First-principles data

GGA-PBE predicts that P(O) (site 2 of 2) in orthorhombic O2Sn (Cmmm) (25% P-doped, under -2.4% (110) epitaxial strain) has a calculated energy separation between the highest filled and lowest empty states of 0.000 eV.

GGA-PBEsol gives the (10-11) face of rhombohedral AlCu4 (R-3m) (slab thickness = 6.8 Å) a specific surface energy of 1.44 J m⁻².

GGA-PBEsol gives the (110) face of tetragonal Mo2N2SbTa (P4mm) (slab thickness = 6.5 Å) a D(E) averaged from about 0.2 eV below to about 0.2 eV above EF of 0.495 states/eV per atom.

DFT-LDA predicts that Nb(Ti)⁰ in trigonal AlCNbTi (P-3m1) (32-site supercell, all Δμ = 0 relative to the elemental phases) has a ΔEf of 0.20 eV.

HSE gives V(O)⁰ (site 2 of 3) in rhombohedral Al2O3 (R3m) (calculated in a cell of 35 atoms) a calculated max. energy gap near EF of 4.388 eV and a calculated energy separation between the highest filled and lowest empty states of 4.388 eV. As measured, undoped Al2O3 (α, R-3c) has a band gap of 8.7 eV (single crystal).

DFT-LDA predicts that the (110) face of tetragonal HfO4Si (I41/amd) (slab thickness = 9.4 Å) has a CBM depth below vacuum of 3.94 eV.

PET-OMat-S (machine-learned potential) gives the (001) face of monoclinic CoSb2 (P21/c) (slab thickness = 5.8 Å) a specific surface energy of 0.66 J m⁻².

r²SCAN gives the (10-11) surface of ilmenite CdTiO3 (R-3) (17.3 Å film) an ionization potential (IP) of 6.43 eV.

GGA-PBEsol gives Bi(Sn) in tetragonal Na3Sn (I4/mmm) (on 1 of 8 sublattice sites) an energy of substitution of -0.65 eV.

PBEsol+D3(BJ) gives the (11-20) face of trigonal N2SiZn (P3m1) (slab thickness = 9.1 Å) (remark: doubtful: it includes the strain energy of another functional's geometry) a specific surface energy of 1.71 J m⁻².

PBE+D3(BJ) gives monoclinic Al2GaIn3S3Se3 (Cm) an average bond length from Ga to its 4 closest atoms of 2.520 Å and an average bond length from Al to its 4 closest atoms of 2.468 Å.

GGA-PBEsol gives tetragonal Cd2SeTe (P4/mmm) a mean atomic volume of 24.8 Å3/atom.